DFT-PBEsol predicts that the band of the bend of SiH bonded to three Si (mixed with the bend of SiH bonded to Ge and two Si; 2 modes per cell) at the reacting site after the step SiH2Cl2(g) → SiHCl2* + H* (at two bonded surface atoms (bare Ge and bare Ge)) on otherwise H-covered Si(110) (1.3 nm² cell) (remark: not checked against measurements; the product may have lower forms) has a surface-normal component of the infrared intensity per cell of 1.3 km/mol. DFT-PBEsol predicts that the band of the O-H stretch of weakly hydrogen-bonded OH bonded to Si (the higher in wavenumber of 2 such; one mode per cell) at the reacting site before the step Hf-O-H* + HfCl4 → Hf-O-HfCl3* + HCl (earlier: HfCl4 binds at O-H and loses Cl as HCl, then H2O replaces the grafted group's Cl with OH, releasing HCl (three times)) on α-cristobalite SiO2(101) with 4.9 single silanols per nm² (1.6 nm² cell) (remark: not checked against measurements; rough, from few k-points) has a per-cell infrared absorption intensity summed over x and y in the surface plane of 330 km/mol. r2SCAN+rVV10 predicts that the band of the symmetric N-H stretch of weakly hydrogen-bonded NH2 bonded to Si (4 modes per cell) at the reacting site before the step N-H* + Hf(MeCp)2Me(OMe) → N-Hf(MeCp)2(OMe)* + CH4 on β-Si$_3$N$_4$(0001) covered with NH$_2$ (6.0 nm⁻²) and NH (6.0 nm⁻²) (lateral cell size 1.5 nm²) (remark: not checked against measurements) has a surface-normal component of the infrared intensity per cell of 0.0 km/mol. DFT-PBEsol gives the band of the O-H stretch of OH bonded to two Al (one mode per cell) at the reacting site after the step O-H* + SiH3(NSi2H6) → O-SiH3* + disilazane on hydroxyl-terminated α-Al$_2$O$_3$(0001) (15.3 μ-OH/nm²) (lateral cell size 1.4 nm²) (remark: not checked against measurements; the product may have lower forms) a surface-normal component of the infrared intensity per cell of 61 km/mol. DFT-PBEsol predicts that the band of the antisymmetric deformation of CH3 bonded to N (11 modes per cell) at the reacting site after the step Si-H* + Hf(NMe2)4 → Si-Hf(NMe2)3* + HNMe2 on H-passivated Si$_{0.5}$Ge$_{0.5}$(100)-2×1 surface with one H atom per dimer atom (lateral cell size 1.2 nm²) (remark: not checked against measurements; one random arrangement of the alloy; the product may have lower forms; rough, from few k-points) has a per-cell infrared absorption intensity summed over x and y in the surface plane of 130 km/mol. rev-vdW-DF2 predicts that the band of the C-O stretch of CO bonded to Mo (the higher in wavenumber of 2 such; one mode per cell) at the reacting site after the step Mo(CO)6 → Mo(CO)5* + CO on hydroxylated monoclinic HfO2(-111), with 2.3 terminal OH and 2.3 bridging OH per nm² (1.3 nm² cell) (remark: not checked against measurements; the product may have lower forms) has a surface-normal component of the infrared intensity per cell of 160 km/mol.